{"compound": "clean (111) surface of iridium", "system": "O atom (bonded to 3 Ir of the surface) of the adsorbed product of the step RuO4 → RuO3* + O*, 0.98 nm⁻² coverage", "method": "r2SCAN+rVV10", "remark": "the product may have lower forms", "smallest r(O–Ir) to a substrate atom [Å]": 2.03, "max. O-Ir bond length (adsorbate-substrate) [Å]": 2.04, "z coordinate relative to the highest non-hydrogen atom of the slab without adsorbate [Å]": 1.3}